Simulation summary

When Pt on Si's site with added H near the interface of SiO2 on Si(001) (3.6 Å into the Si from interface 1) is calculated with HISS (remark: one site in one model; shallow levels aren't counted), the stable charge with the Fermi level at the VBM of Si is 1 e and the stable charge with the Fermi level at the CBM of Si is -1 e.
We ran r2SCAN on V_O+H near the interface of the HfO2/SiO2/Si(001) stack (model 2) (2.6 Å into the amorphous SiO2 from interface 1, the upper (001) face of Si against SiO2) (remark: one site in one model; shallow levels aren't counted) and found that its stable charge with the Fermi level at the VBM of Si is 0.00 e and its stable charge with the Fermi level at the CBM of Si is -1 e.